Computed values

Crystal & Space group & Case & Method & Remark & Result \\
\hline
rhombohedral Pd6Ag2Cu3 & #166 & - & PBEsol & - & density of electronic states g(E) within roughly 0.4 eV on either side of the Fermi level 0.769 states/eV per atom \\
orthorhombic Hf5IrGa2 & #69 & Ir_Ga⁰ defect, 32-atom cell & r²SCAN & - & density of electronic states g(E) within roughly 0.4 eV on either side of the Fermi level 0.910 states/eV per atom \\
monoclinic IrAgBi2O8 & #10 & Se_Bi defect, 1 in 4 & HSE06 & - & density of electronic states g(E) within roughly 0.4 eV on either side of the Fermi level 0.369 states/eV per atom \\
Fe3Ga2Ge4 & Cmcm & - & r²SCAN & doubtful & density of electronic states g(E) within roughly 0.4 eV on either side of the Fermi level 0.338 states/eV per atom; DOS spin polarization near EF 20.84 %; highest spin moment of any atom 1.982 μ_B \\